When the vacancy–Be complex (V_C–Be_C) in carbon in Fd-3m, cubic (charge +1, spin 1/2, about Cs symmetry, nucleus: C with 3 C at 1.50 to 1.51 Å, 4.1 Å from the atom with the most spin) is calculated with DD-PBE0 on HSE06 geometries (remark: may not be the lowest state of this charge), the ¹³C Fermi contact term a is 63.0 MHz, the dipolar ¹³C hyperfine coupling constant T (A∥ = a_iso + 2T) is 25.8 MHz and the atomic spin population (Voronoi partitioning) is 0.233 electrons.
We ran DD-PBE0 on HSE06 geometries on Hg on Si's site in 4H-SiC in P63mc (4H polytype, charge 0, spin 1, on the hexagonal site of Si, about Cs symmetry, nucleus: C with 4 Si at 1.88 to 1.89 Å, 2.88 Å from the atom with the most spin, mean of 2 alike) and found that its ¹³C Fermi contact term a is 6.74 MHz, its dipolar ¹³C hyperfine coupling constant T (A∥ = a_iso + 2T) is 2.56 MHz and its atomic spin population (Voronoi partitioning) is 0.046 electrons.
When the Mg–C complex (Mg_B–C_N) in h-boron nitride in P63/mmc, hexagonal (at the measured lattice, charge +1, spin 1/2, about Cs symmetry, nucleus: C with 2 B at 1.49 Å and 1 Mg at 2.10 Å, part of the defect, 2.69 Å from the atom with the most spin) is calculated with DFT-HSE06, the ¹³C Fermi contact term a is 27.0 MHz, the dipolar ¹³C hyperfine coupling constant T (A∥ = a_iso + 2T) is -35.2 MHz, the atomic spin population (Voronoi partitioning) is -0.104 electrons, the PAW-sphere s spin population of the atom is 0.002 electrons and the spin-up minus spin-down p occupation in the atom's PAW sphere is -0.033 electrons.
When the La–C complex (La_Al–C_O) in α-aluminum(III) oxide (charge +1, spin 1/2, about C1 symmetry, nucleus: C with 1 O at 1.45 Å, 3 Al at 1.94 to 2.26 Å and 1 La at 2.38 Å, part of the defect and with the most spin) is calculated with DFT-HSE06 (remark: this charge is never the stable one), the ¹³C Fermi contact term a is 54.3 MHz, the dipolar ¹³C hyperfine coupling constant T (A∥ = a_iso + 2T) is 62.8 MHz, the atomic spin population (Voronoi partitioning) is 0.596 electrons, the PAW-sphere s spin population of the atom is 0.019 electrons and the spin-up minus spin-down p occupation in the atom's PAW sphere is 0.335 electrons.